DFT results

r²SCAN with HSE06 band edges run on defect zinc-blende Si₃P₄, Ge-on-P substitution finished: (0/+) thermodynamic transition level above the valence band edge = 0.53 eV, (0/+) thermodynamic transition level below the conduction band edge = 0.49 eV
DFT-HSE06 run on rhombohedral Pb₂ZrTiO₆ (R3m), O vacancy defect, crystallographic site 9b, atomic coordinates (0.17, 0.83, 0.29) (remark: further charges may be stable) finished: (0/2+) thermodynamic transition level above the valence band edge = 2.82 eV, (0/2+) thermodynamic transition level below the conduction band edge = 1.09 eV